Calculated properties

a 2H-AlP(10-10) slab was studied in r²SCAN, where its specific surface energy equals 0.92 J/m2.

rhombohedral Ba₄Cu₃O₆(SeO₃) [No. 160] (ion: O, by: vacancy, directions: 3) was studied in a learned potential (on structures that it relaxed and DFT didn't), where its 3D percolation barrier for oxygen vacancy hopping, computed with a machine-learning force field (MLFF) equals 0.23 eV.

monoclinic Sr₃Sn₂Se₅ [No. 12] was studied in HSE, where its calculated minimum direct band gap equals 1.71 eV and its calculated fundamental gap including spin–orbit effects equals 1.50 eV.

orthorhombic Cs₅C₆ [No. 20] was studied in HSE, where its calculated band-gap energy equals 0.00 eV.

Within r²SCAN, orthorhombic Ca₃Cd₂Ga₉ [No. 71] is found to have a theoretical density of 5.66 g/cm3, an E_compound − E_competing phases of 37 meV/atom, an energy of cohesion of 2.81 eV atom⁻¹ and a total DOS at the Fermi energy of 0.32 per eV per atom.

rhombohedral Th₂CAs [No. 166] was studied in r²SCAN, where its K0 equals 126 GPa.

orthorhombic NdNiGe [No. 62] was studied in r²SCAN, where its atomic volume equals 19.0 Å³/atom.

Within r²SCAN, cubic Ir₂Si [No. 225] is found to have a theoretical density of 15.52 g/cm3, an E_compound − E_competing phases of 31 meV/atom, an energy of cohesion of 6.84 eV atom⁻¹ and a total DOS at the Fermi energy of 0.78 per eV per atom. Experimentally, Ir2Si (Pnma) has a density of 17.066 g/cm³ (X-ray).

hexagonal FeB₂ [No. 194] was studied in r²SCAN, where its formation enthalpy equals -0.11 eV atom⁻¹.

Within r²SCAN, hexagonal Mn₅FeGe₃ [No. 193] is found to have a K0 of 93 GPa.

rhombohedral MgNiO₃ [No. 148] was studied in r²SCAN, where its formation enthalpy equals -1.74 eV atom⁻¹.

Within GGA-PBEsol, TiNbPt3 [I4mm] is found to have a calculated band-gap energy of 0.00 eV.